First-principles data

LuIrPt2Si (P4mm) / DFT (PBEsol) / formation energy: -0.9 eV/atom